Calculated properties

With rev-vdW-DF2 with spin-orbit coupling, we obtain for SnSSe (S/Sn/Se, bottom to top) atop monolayer ZrSe2, AbC BaC stacking (sites lettered from the bottom, anions in capitals, strained to a common lattice) (remark: not checked against measurements; rough, as the gap is nearly or fully closed) a calculated VBM–CBM gap of 0.04 eV.